- TaNbSi, (110)-cut slab, t_film ≈ 9 Å, surface ∥ parent {112}_tet: mBEEF mean density of states in a window of roughly ±0.2 eV centred on EF 0.682 states/eV per atom
- GaGe2Bi, (110) film, about 8 Å thick: r²SCAN mean density of states in a window of roughly ±0.2 eV centred on EF 0.155 states/eV per atom
- NbMnFeAl (F-43m), (110) surface, 4.2 Å film: TASK mean density of states in a window of roughly ±0.2 eV centred on EF 0.584 states/eV per atom, near-EF spin polarization -33.52 %, maximum local spin moment 3.432 μ_B
- A-type samarium oxide, (0001) surface plane, slab thickness = 5.8 Å: GGA-PBEsol mean density of states in a window of roughly ±0.2 eV centred on EF 2.654 states/eV per atom, near-EF spin polarization 100 %, maximum local spin moment 4.961 μ_B
- orthorhombic La3Pt3P2 (No. 63), (110) surface plane, slab thickness = 7.8 Å: r²SCAN mean density of states in a window of roughly ±0.2 eV centred on EF 0.573 states/eV per atom
- Mg3ZnIn (C2/m): GGA-PBEsol (remark: doubtful) mean density of states in a window of roughly ±0.2 eV centred on EF 0.344 states/eV per atom
- Pt3Pd2Zn4 (P-3m1): LDA mean density of states in a window of roughly ±0.2 eV centred on EF 0.278 states/eV per atom
- Ti2Co3Si (P63/mmc), (10-10) surface, 8.3 Å film: r²SCAN+rVV10 mean density of states in a window of roughly ±0.2 eV centred on EF 1.057 states/eV per atom
- LaIrO4 (P21/c), (001) surface, 7.4 Å film: BLYP mean density of states in a window of roughly ±0.2 eV centred on EF 0.595 states/eV per atom
- alpha-hafnium diantimonide, (010) surface plane, slab thickness = 18.7 Å: r²SCAN+SOC mean density of states in a window of roughly ±0.2 eV centred on EF 0.470 states/eV per atom
- tetragonal CaPtCuGa2 (No. 129), (100) surface plane, slab thickness = 8.5 Å: r²SCAN (remark: doubtful: the cells may differ in a second way, such as a distortion that only some of them made, so their differences needn't come from the stated change) mean density of states in a window of roughly ±0.2 eV centred on EF 0.461 states/eV per atom
- monoclinic PdZrWSe6 (No. 8), two-dimensional structure, layer number N = 1: rev-vdW-DF2 mean density of states in a window of roughly ±0.2 eV centred on EF 0.292 states/eV per atom